Simulation summary

When Ti₃WTa₂ in #38 is calculated with PBEsol (remark: without LO-TO splitting), the maximum zone-center phonon frequency (no LO-TO splitting) is 238 cm-1.
When yttrium niobate in #141 is calculated with r2SCAN (remark: without LO-TO splitting), the maximum zone-center phonon frequency (no LO-TO splitting) is 908 cm-1. When YNbO4 (M fergusonite (monoclinic), C2/c) is measured, the highest zone-centre phonon is 832 cm⁻¹ (Raman-active modes only, Raman spectroscopy).
When ordered AlAs₀.₄Sb₀.₆ in #44 is calculated with PBEsol (remark: without LO-TO splitting), the maximum zone-center phonon frequency (no LO-TO splitting) is 347 cm-1.
When B19′ TiNi ([100], [010] shear strain component = +1.2%) is calculated with MEAM (force field) (remark: doubtful: it relaxed to a cell whose proportions differ from the given one's by over 8%; without LO-TO splitting), the maximum zone-center phonon frequency (no LO-TO splitting) is 310 cm-1.
When ordered In₀.₇₅Al₀.₂₅P₀.₇₅Sb₀.₂₅ in #25 (+3% isotropic strain within the (100) plane) is calculated with optB88-vdW (remark: without LO-TO splitting), the maximum zone-center phonon frequency (no LO-TO splitting) is 342 cm-1.
When Al₂Ge₂O₇ in #12 is calculated with PBEsol (remark: without LO-TO splitting), the maximum zone-center phonon frequency (no LO-TO splitting) is 1099 cm-1.
We ran PET-OMAD-S (machine-learned potential) on NiCaC₂ in #38 (remark: without LO-TO splitting) and found that its maximum zone-center phonon frequency (no LO-TO splitting) is 1484 cm-1.
When NaHTe in P21/m is calculated with LDA (remark: without LO-TO splitting), the maximum zone-center phonon frequency (no LO-TO splitting) is 1934 cm-1.